Computed values

Compound, Space group, Case, Functional, Remark, Result
"substrate-free HfO2 film 6 cation layers thick, cut parallel to the (100) plane of the non-polar Pbcn crystal", -, "top and bottom surfaces each with 1 O swapped for as many NH per 30 Å², Miller indices of the 4.9 × 5.7 × 5.2 Å cell", LDA on r2SCAN+rVV10 geometries, not checked against measurements, "surface energy σ (mean of both faces, relative to the crystal and free NH3 and H2O at 0 K) 2.8 J m⁻²; formation energy relative to bulk monoclinic P21/c and gas-phase NH3 and H2O at 0 K 1062.1 meV per cation; bulk energy of the parent phase with respect to monoclinic P21/c bulk 184.9 meV per cation; ΔE_rxn of the bare slab with NH3, evolving H2O, per O exchanged for NH (negative if exothermic) 1.323 eV"
In4AsP3, "P-43m, cubic", "interstitial Ru atom (Ru_i), ordered alloy", r2SCAN+rVV10 with HSE06 band edges, a lower state may be missing, zero-phonon energy for hole capture at a centre of charge 0 0.68 eV; E_rel (h⁺ capture at q = 0) 0.25 eV; mean energy of the phonons coupled to hole capture by a centre of charge 0 16 meV; lower limit of the Huang-Rhys parameter for hole capture at q = 0 15.7; classical energy barrier for hole capture by multiphonon emission at charge 0 0.19 eV; emission linewidth at 300 K for hole capture by the 0 charge state 0.27 eV
amorphous InGaZnO4 film surface with an areal OH density of 6.9/nm², -, "reaction O-H* + HfCl4 → O-HfCl3* + HCl at a full inhibitor layer of aniline (bound by aniline + OH* → C6H6N* + H2O; 4.3 per nm²), less one molecule per cell,, in-plane cell area 1.16 nm²", rev-vdW-DF2//r2SCAN+rVV10, not checked against measurements; one patch of a glass that a learned potential made; the slab has a lower form, "ΔE, separated reactants → separated products -0.22 eV"
Cl interstitial in 2:3:1 (In:Ga:Zn) amorphous In-Ga-Zn oxide, -, "at a site where it rests at charge -1 as a chloride ion, with Cl bonded to In at 2.45 Å, Ga at 2.68 Å, In at 2.89 Å, Fermi level at the conduction band minimum, against ½Cl2", HSE06 (relaxed in HSE06), a learned potential made the glass; not checked against measurements; one site in one model; includes a lasting rearrangement of the glass, E_f (q = -1) -0.20 eV
amorphous Al2O3 film surface with an areal OH density of 7.2/nm², -, "reaction Mo(C6H6)2 → Mo(C6H6)* + C6H6 at a full inhibitor layer of bis(dimethylamino)dimethylsilane (bound by SiMe2(NMe2)2 + H* → SiC4H12N* + C2H7N; 1.8 per nm²), less one molecule per cell,, in-plane cell area 1.11 nm²", HSE06-D3(BJ)//r2SCAN+rVV10, "not checked against measurements; from a constrained structure, not a true saddle; one patch of a glass that a learned potential made; the slab has a lower form; the true top may be higher", activation barrier from the adsorbed state 1.10 eV
Si3N4 with an amorphous structure, -, "one H2 molecule, diffusion bottleneck in one simulation cell, ring of 4 Si + 4 N, center 1.8 Å from the nearest unperturbed host atom, closest contact d(H–Si) = 1.87 Å", rev-vdW-DF2 on r2SCAN+rVV10 geometries, "not checked against measurements; a learned potential made the glass; for the intact gas, which may also react with the glass", "activation energy for permeation, from the gas phase to the top of the easiest path through the glass 3.02 eV; energy barrier for diffusion along the easiest path through the glass (highest point minus lowest-energy site) 2.81 eV"
silicon, -, "F–As defect pair (F_i–As_Si), charge 0, C3v symmetry, atom: the defect's F, with 1 Si as neighbours", r2SCAN, -, "highest single-atom vibrational wavenumber with all other atoms frozen 414 cm^-1; second-highest vibrational wavenumber from the single-atom partial Hessian (all other atoms frozen) 257 cm^-1; Einstein wavenumber along the softest principal axis (all other atoms fixed) 255 cm^-1; highest Einstein-mode wavenumber (one atom free, all others fixed, 64-site cell) 413 cm^-1"
Zn/Ta co-substituted wurtzite AlN with cation-site fractions of 33.3% Zn and 16.7% Ta, -, "no applied stress, one quasirandom Al24Zn16Ta8N48 supercell, single-domain homogeneous reversal by way of the h-BN-type structure", r2SCAN+rVV10, this method missed its lab check; real films switch at far lower fields, "E_c,int from the path's maximum slope, forward direction 13.7 MV/cm; intrinsic E_c from the steepest slope of the path (backward) 16.0 MV/cm"
"H_i near the SiO2/Si0.5Ge0.5(001) interface, Si0.5Ge0.5 strained to Si", -, "in the Si0.5Ge0.5, 8.4 Å from interface 1, relaxed at charge +1 with bonds to 1 Ge + 1 Si and at charge -1 with bonds to 1 Si", HSE06, one site in one model; one charge is only metastable; this method missed its lab check; includes rebonding, mass-weighted distortion ΔQ (0/-1) 6.9 amu^½ Å
S at the coincidence interface of Mo(110) with Si-terminated 3C-SiC(111), -, "one solute atom per 0.84 nm², matched at 6:5 surface cells, rotated by 19.5°, SiC strained by 2.3% and 0.2%", RPBE, "the same calculation in r2SCAN missed its lab check; an idealized interface, with no sites tried inside the SiC", "free-surface minus interface segregation energy per solute atom (Rice-Wang, negative = embrittling), with the solute on the Mo fracture surface -2.62 eV"
Mo(110) (clean surface), -, "tricarbonyl(trimethylenemethane)ruthenium adsorbed on a full inhibitor layer of pyridine (bound by pyridine → C5H4N* + ½ H2; 4.6 per nm²), less one molecule per cell,, surface cell area 1.54 nm², p = 10 Pa", transition-state theory on optB88-vdW//r2SCAN+rVV10, not checked against measurements; with estimated vibrations, "lg θ_eq for molecular adsorption at 250 °C, with no reactions considered -8.3"
polar orthorhombic (Pca21) Hf0.5Zr0.5O2, -, "clamped to the polar phase's (001) plane at +2% biaxial strain, in its own lowest orientation, one quasi-random Hf16Zr16O64 cell", r2SCAN+rVV10, -, "average volume per cation 34.28 Å³; (σ_xx + σ_yy)/2 with z along the plane normal, tensile positive 6.5 GPa"
the gas-phase dissociative electron attachment e⁻ + SiMe3(NiPr2) → SiMe3⁻ + NiPr2, -, -, r2SCAN-D4//ωB97X-D3(BJ), not checked against measurements, thermochemical threshold E_th(0 K) 2.86 eV
monolayer Ga2S3 in the α-In2Se3 structure, -, "subjected to -2% biaxial strain, after structural optimization of a polar input geometry, tetracoordinate metal beneath hexacoordinate metal", PBEsol, not checked against measurements, VBM energy with the top-side vacuum level set to zero -6.630 eV; energy of the conduction band bottom with the top-side vacuum level set to zero -4.962 eV
CoW2B2, "Immm, orthorhombic", -, r2SCAN, not checked against measurements, electron-phonon interaction constant lambda 0.346; λ_tr along the a axis 0.379; λ_tr along the b axis 0.403; transport electron-phonon coupling constant λ_tr along c 0.394; logarithmically averaged phonon energy ħω_log 29.0 meV
zincblende boron arsenide, -, "As on the B site (AsB), lowest-energy structure taken separately for each charge", r2SCAN, not checked against measurements, (0/+) CTL above the VBM 0.91 eV; pressure coefficient of the (+1/0) transition level relative to the valence band maximum 1 meV/GPa; pressure coefficient of the energy separation from the (+1/0) level up to the CBM -8 meV/GPa
W(110) (clean surface), -, "isopropanol adsorbed, surface cell area 1.13 nm², p = 10 Pa", transition-state theory on rev-vdW-DF2//r2SCAN+rVV10, this method missed its lab check on desorption, "lg θ_eq for molecular adsorption at 250 °C, with no reactions considered -2.8"
gaseous AlH(OH)2⁻, -, "doublet, anion of: hydridodihydroxoaluminium", ωB97X-D3(BJ), the ion is at best metastable, r(Al-H) (center to ligand) 1.625 Å; shortest center-to-ligand Al-O distance 1.765 Å; longest center-to-ligand Al–O distance 1.772 Å; narrowest H–Al–O angle 108 deg; maximum H-Al-O angle 114 deg; O–Al–O angle 112 deg
an extra Mo atom in amorphous TiO2, -, "charge +3, Fermi level at mid-gap, mean over cells' lowest sites", r2SCAN+rVV10 on r2SCAN geometries, not checked against measurements; a learned potential made the glass, E_sol (ref. bulk Mo) -3.08 eV; incorporation energy relative to an isolated Mo atom -9.06 eV
"OH-covered Cu2O(100) (5.6 bridging OH per nm²), a model for native Cu oxide", -, "reaction O-[C6H11]* + Hf(NMe2)4 → O-Hf(NMe2)3* + [C6H11]NMe2 (Hf(NMe2)4 = tetrakis(dimethylamido)hafnium) at a full inhibitor layer of 3-hexyne (bound by hexyne + H* → C6H11*; 2.8 per nm²), less one molecule per cell,, surface cell area 1.43 nm², p = 10 Pa", transition-state theory on r2SCAN+rVV10, not checked against measurements; an unconfirmed saddle; other bonds change too; the separated products may be too high; with estimated vibrations, "log10(net TOF / s⁻¹) at 150 °C, without competing reactions -14.3; log10(net TOF / s⁻¹) at 250 °C, without competing reactions -12.8; log10(net TOF / s⁻¹) at 350 °C, without competing reactions -11.8"
amorphous 2:1:2 indium-gallium-zinc oxide, -, "O atom (bonded to 2 In and 1 Zn at 2.06 to 2.12 Å), quenched, defect-free, sample ID 1", LAK on r2SCAN geometries, such values missed their lab check; a learned potential made the glass, ¹⁷O quadrupole coupling C_Q (eQV_zz/h) -2.73 MHz
indium(III) arsenide, -, "Ba substitutional on In (BaIn), atoms exchanged with reservoirs of the pure elements", HSE06, not converged with the cell's size; not checked against measurements, defect formation energy at mid-gap 0.82 eV; thermodynamically stable charge state at E_F = E_VBM + E_g/2 1 e; formation energy at the VBM for charge state +1 0.60 eV
amorphous 3:1:2 indium-gallium-zinc oxide, -, "In atom (neighbours O at 2.04, 2.05, 2.14 and 2.18 Å; nearest metal Ga at 3.06 Å; 3.31 Å from the defect) at an O vacancy (charge +2; the missing O was bonded to 2 In and 1 Ga; nearest metals Ga at 2.4 Å, In at 2.6 Å, Ga at 3.2 Å, In at 3.3 Å and Zn at 3.4 Å)", HSE06 on r2SCAN geometries, "such values missed their lab check, which had only other elements; a learned potential made the glass", QCC C_Q for In-115 368 MHz; EFG tensor asymmetry 0.71
alpha-beryllia, -, Zn substitutional on Be (ZnBe), r2SCAN, -, unpaired-electron count n_unp at a net charge of +1 1; unpaired-electron count n_unp at a net charge of 0 0.0; unpaired-electron count n_unp at a net charge of -2 0.0
otherwise H-covered AlN(0001), -, "reaction NH2* + H* → NH3(g) (recombinative desorption) at two neighbouring top atoms (Al-NH2 and Al-H), H on three top atoms in four, 1.00 nm² cell", RPBE//r2SCAN+rVV10, r2SCAN+rVV10 missed its lab check on barriers; the path was followed in a higher electronic state; the surface rearranged as it relaxed, activation energy 2.33 eV; reverse barrier height measured from the adsorbed product state 0.63 eV; overall energy barrier including desorption (largest rise from any state to a subsequent one) 3.31 eV
an O vacancy with added NH near the interface of amorphous SiO2 on amorphous InGaZnO4, -, 3.3 Å into the amorphous InGaZnO4 from interface 1, HSE06, one site in one model; shallow levels aren't counted; the passivant doesn't stay bonded at the defect; includes a wider rearrangement of the stack, stable charge state at the a-InGaZnO4 VBM 4 e; q at E_F = E_CBM of amorphous InGaZnO4 0.00 e
gas-phase dissociation SiF(NMe2)2 → SiF(NMe2) + NMe2, -, -, ωB97M-V//ωB97X-D3(BJ), not checked against measurements, D_0 1.72 eV
an isolated pair of neutral Ag and Te atoms, -, "lowest electronic state found, classical scattering by the repulsive part of the potential, by centre-of-mass energy", scalar-relativistic LDA, not checked against measurements, transport cross section at 100 eV 5.32 Å²; transport cross section at 300 eV 3.53 Å²; transport cross section at 1000 eV 2.00 Å²; transport cross section at 3000 eV 1.09 Å²
one Pb atom on free-standing graphene with a 21.8° tilt boundary of pentagons and heptagons, -, where it lands, r2SCAN+rVV10, the spin state depends on the k-mesh, "Hirshfeld atomic spin moment, Pb 1.03 μ_B; total spin moment of the cell 1.95 μ_B"
the aqueous cleavage of the Si-H bond of Si(GeH3)2(SiH3)-H (a cluster model of SiGe) by HF2⁻, -, "3 further explicit waters, etchant at 1 mol/L, associative path", r2SCAN-D4/SMD//B3LYP-D4, this method missed its lab check, ΔG of the reactant complex vs. separated reactants (25 °C) 31.1 kJ mol⁻¹; free energy of TS1 with respect to the isolated reactants at 25 °C (Si–F formation with 2 H transfers) 61.5 kJ mol⁻¹; Gibbs free energy of the intermediate (adduct) relative to the separated reactants at 25 °C 57.3 kJ mol⁻¹; Gibbs free energy of TS2 (Si–H bond cleavage with H transfer) relative to the separated reactants at 25 °C 77.7 kJ mol⁻¹; Gibbs free energy change from the separated reactants to the product complex at 25 °C -29.2 kJ mol⁻¹
a regular O atom near the interface of amorphous Al2O3 on β-Ga2O3(-201), -, "5.4 Å into the amorphous Al2O3 from interface 2, total charge +1, reaction: O-H → H on another O, sought towards the channel's middle", HSE06, one path at one site in one model; the reactants have a lower arrangement; not checked against measurements, forward barrier height 0.56 eV
tetragonal (P42/nmc) ZrO2:Mg with Mg at a cation-site fraction of 3.12% and compensating V_O at an O-site fraction of 1.56%, -, "zero pressure, one Zr31MgO63 SQS", r2SCAN, the same calculation in r2SCAN+rVV10 missed its lab check, "direction-averaged clamped-strain static permittivity 56.6; lowest principal low-frequency permittivity at constant strain, electronic plus ionic 19.0; intermediate principal static dielectric constant at constant strain 72.1; largest eigenvalue of the static dielectric tensor at fixed strain 78.6"